Simulation summary

When TiAl(101)/LaAlO3(10−10) (rhombohedral perovskite structure) is calculated with r2SCAN+rVV10 (remark: this method failed a lab check: a work of adhesion's change between two substrates), the W_sep is 1.54 J m⁻², the work of adhesion (lesser of the work of separation and twice the metal surface energy) is 1.54 J m⁻² and the contact angle (CA) is 104 degrees. We ran r2SCAN+rVV10 on Mg(10-11) deposited on SrMg(110) and found that its W_sep is 1.23 J m⁻², its closest atomic contact across the interface is 2.94 Å and its contact potential is 0.915 eV. We ran r2SCAN+rVV10 with HSE06 band edges on Fd-3m LaNi2(100) on Pa-3 MgTe2(100) (remark: this method failed a lab check: a barrier's change between two metals on one substrate) and found that its electron barrier height is 0.357 eV and its hole barrier height is 1.38 eV. When a (1 0 0) slab of tetragonal Nb2V (I4/mmm, no. 139) is calculated with r²SCAN, the γ_surf is 2.35 J m⁻². We ran r2SCAN+rVV10 with HSE06 band edges on the BaSi2O5(100)/MoSe2(0001) interface and found that its valence band offset (BaSi2O5 relative to MoSe2) is -0.705 eV and its conduction band offset (BaSi2O5 relative to MoSe2) is 4.57 eV. When LaB6(111) deposited on TeO3(0001), lattice match 2 is calculated with r2SCAN+rVV10 with HSE06 band edges (remark: this method failed a lab check: a barrier's change between two metals on one substrate), the electron barrier height is 0.216 eV and the hole barrier height is 2.93 eV. We ran r2SCAN+rVV10 with HSE06 band edges on the BaPdS2(110)/hexagonal BN(0001) interface, lattice match 2 and found that its valence band offset (BaPdS2 relative to BN) is 2.54 eV and its conduction band offset (BaPdS2 relative to BN) is -1.77 eV. We ran HSE06 + spin-orbit coupling on In0.75Ga0.25As0.5P0.5/In0.25Al0.75As on InP(001) and found that its conduction band offset (In0.25Al0.75As relative to In0.75Ga0.25As0.5P0.5) is 0.687 eV, its valence band offset (In0.75Ga0.25As0.5P0.5 relative to In0.25Al0.75As) is 0.105 eV, its computed band gap Eg of In0.75Ga0.25As0.5P0.5 is 0.960 eV and its computed band gap Eg of In0.25Al0.75As is 1.75 eV. When RbNdS2(0001) deposited on rhombohedral Al2O3(0001) is calculated with r2SCAN+rVV10, the W_sep is 0.483 J m⁻², the closest atomic contact across the interface is 2.48 Å and the interface dipole Δ is -2.66 eV. When Au(001)/TeO2(100) (paratellurite structure) is calculated with r2SCAN+rVV10 with HSE06 band edges, the electron barrier height is 2.05 eV. We ran r2SCAN+rVV10 with HSE06 band edges on I4/mcm CuAl2(110) on R-3c Ga2O3(0001) (remark: this method failed a lab check: a barrier's change between two metals on one substrate) and found that its electron barrier height is -0.0328 eV and its hole barrier height is 4.67 eV. When the hexagonal CdSe(10-10)/InP(111)A interface, lattice match 2 is calculated with r2SCAN+rVV10 with HSE06 band edges, the valence band offset (CdSe relative to InP) is -0.495 eV and the conduction band offset (CdSe relative to InP) is -0.419 eV. When Pm-3m TaIr3(100) on P-6m2 WC(10-10) is calculated with r2SCAN+rVV10, the W_sep is 5.66 J m⁻², the closest atomic contact across the interface is 2.00 Å and the contact potential is -0.337 eV. When Cd5SeS4 (I-4) (carriers: holes) is calculated with HSE06 with spin-orbit coupling where it matters, averaged at 300 K, over all directions, the HSE06 mean hole effective mass mh* is 0.93 mₑ. We ran r2SCAN+rVV10 on Ba4Sb2O(001) deposited on GaAs(100) and found that its W_sep is 0.763 J m⁻², its closest atomic contact across the interface is 2.65 Å and its interface dipole Δ is -1.10 eV. When P61 In2Se3(10-10) on R-3m KErS2(0001) is calculated with r2SCAN+rVV10, the W_sep is 0.692 J m⁻², the closest atomic contact across the interface is 2.50 Å and the interface dipole Δ is 3.88 eV. We ran r²SCAN on orthorhombic niobium hemicarbide (Pnma, no. 62) and found that its net magnetic moment μ is 0.00 μB per atom. We ran r2SCAN+rVV10 on IrO2(100) deposited on Ir(110) and found that its W_sep is 3.31 J m⁻², its closest atomic contact across the interface is 1.98 Å and its contact potential is 1.03 eV. We ran r2SCAN+rVV10 with HSE06 band edges on Fm-3m CoSi2(111) on Pnma TlAgTe(001) (remark: this method failed a lab check: a barrier's change between two metals on one substrate) and found that its electron barrier height is 0.429 eV and its hole barrier height is 0.450 eV. We ran r2SCAN+rVV10 with HSE06 band edges on the cubic ZnS(110)/c-BN(110) interface and found that its valence band offset (ZnS relative to BN) is 0.862 eV and its conduction band offset (ZnS relative to BN) is -1.53 eV. When a (1 0 0) slab of bismutocolumbite (bismuth orthoniobate) is calculated with r²SCAN, the γ_surf is 0.80 J m⁻². When tetragonal VZn2 (I4/mmm, no. 139) is calculated with r²SCAN, the net magnetic moment μ is 0.00 μB per atom. When ZrS2(0001) deposited on SrS2(001), lattice match 2 is calculated with r2SCAN+rVV10, the W_sep is 0.199 J m⁻², the closest atomic contact across the interface is 3.28 Å and the interface dipole Δ is 0.222 eV. When a film of a-Al0.8Zr0.2O1.6 on GaN is calculated with r²SCAN (remark: a learned potential made the glass), the dielectric film density is 3.49 g/cm3 and the gate dielectric optical permittivity ε_opt is 3.03. When the Cu3NbSe4(100)/Cu2CdGeSe4(001) interface is calculated with r2SCAN+rVV10 with HSE06 band edges, the valence band offset (Cu3NbSe4 relative to Cu2CdGeSe4) is -0.427 eV and the conduction band offset (Cu3NbSe4 relative to Cu2CdGeSe4) is 0.894 eV. When IrNb on amorphous HfO2 is calculated with r²SCAN (remark: a learned potential made the glass; this method failed a lab check: effective work function on HfO₂), the effective work function (EWF) is 3.98 eV. When Fm-3m Co2MnGe(111) on P63/mmc Ru(0001) is calculated with r2SCAN+rVV10, the W_sep is 4.86 J m⁻², the closest atomic contact across the interface is 2.46 Å and the contact potential is -0.927 eV. When LaRh(010) deposited on KMgF3(100) is calculated with r2SCAN+rVV10, the closest atomic contact across the interface is 2.92 Å and the interface dipole Δ is 0.521 eV. When the MoO3(100)/VS4(11-1) interface is calculated with r2SCAN+rVV10 with HSE06 band edges, the valence band offset (MoO3 relative to VS4) is -2.74 eV and the conduction band offset (MoO3 relative to VS4) is -1.10 eV. When P21/m Ta2Se3(10-1) on Imma BaPbO3(121) is calculated with r2SCAN+rVV10, the closest atomic contact across the interface is 1.76 Å and the interface dipole Δ is -0.698 eV. We ran r²SCAN on monoclinic VCrSi4 (P2, no. 3) and found that its net magnetic moment μ is 0.16 μB per atom. We ran r2SCAN+rVV10 on Fm-3m NiSi2(111) on P63/mmc WSe2(0001) (remark: this method failed a lab check: work of separation) and found that its W_sep is 0.378 J m⁻².